{"formula": "thermal ALD of Al3Ti on Al-terminated Al3Ti(110) from Ti(CH3CH(CH3)O)4, then Al(N(CH3)2)3, then H2", "case": "doses: 10 Pa for 2 s then 100 Pa for 10 s then 100 Pa for 10 s, with 5 s purges", "xc": "a mean-field microkinetic model on optB88-vdW//rev-vdW-DF2 (worse than guessing on published processes)", "remark": "this model missed its lab check; the model has no sink for the precursor's carbon, so any that stays limits growth; saturation is unsure, as dense layers rebuild the surface; no growth of Al3Ti, with solid AlN favoured; that may be false, as this functional puts deposition too far uphill; not yet steady", "net number of Al atoms deposited per unit area per cycle at 400 °C [atoms/nm²]": 0.097, "net number of Ti atoms deposited per unit area per cycle at 400 °C [atoms/nm²]": 0.00}
{"formula": "thermal ALD of CuAl2 on Al-terminated θ-CuAl2(001) from Cu(P(CH3)3)Cp, then AlI3, then H2", "case": "doses: 10 Pa for 2 s then 100 Pa for 10 s then 100 Pa for 10 s, with 5 s purges", "xc": "a mean-field microkinetic model on r²SCAN+rVV10//rev-vdW-DF2 (worse than guessing on published processes)", "remark": "this model missed its lab check; the precursor already loosens a ligand as it lands; the model has no sink for the precursor's carbon, so any that stays limits growth; saturation is unsure, as dense layers rebuild the surface; no growth of CuAl2, with solid C favoured; that may be false, as this functional puts deposition too far uphill; a gap in growth may be false, as a full layer can jam in the model", "net number of Al atoms deposited per unit area per cycle at 200 °C [atoms/nm²]": 0.00, "net number of Cu atoms deposited per unit area per cycle at 200 °C [atoms/nm²]": 0.00}